DFT results

With vdW-DF2, we obtain for SiMe3F adsorbed on bare Cu(111) (coverage 1.14 per nm², intact) (remark: the same calculation in r2SCAN+rVV10 missed its lab check) a binding energy to the surface (negative if bound) of -0.34 eV.
With r2SCAN on HSE06 geometries, we obtain for the B_Si-C_O associate in alpha-quartz SiO2 (charge -1, spin 1, about C1 symmetry, nucleus: O with 2 Si at 1.60 to 1.64 Å, 2.84 Å from the atom with the most spin) (remark: in a test radical the isotropic part was over 25% off the all-electron value) an isotropic hyperfine interaction with the oxygen-17 nucleus of -4.17 MHz and a ¹⁷O dipolar hyperfine coupling T (A∥ = a_iso + 2T) of -2.29 MHz.
Calculations on an O atom (bonded to 2 In, 1 Ga and 1 Zn at 1.82 to 2.25 Å) in a-InGaZnO4 obtained at a quenching rate of 270 K ps⁻¹ (defect-free, quenched sample 8) with HSE06 on r2SCAN geometries (remark: such values missed their lab check; a learned potential made the glass) yield a C_Q(¹⁷O) of -3.69 MHz.
With ωB97M-V//PBE0-D3(BJ), we obtain for the gas-phase reaction Ge(NEtMe)2 → GeH(NEtMe) + MeN=CHMe (remark: not checked against measurements) a ΔH(298 K) of reaction of 120.4 kJ mol⁻¹, a ΔG_rxn at 298 K and 1 bar of 64 kJ mol⁻¹, a ΔG_rxn at 500 K and 1 bar of 24 kJ mol⁻¹ and a ΔG_rxn at 700 K and 1 bar of -17 kJ mol⁻¹.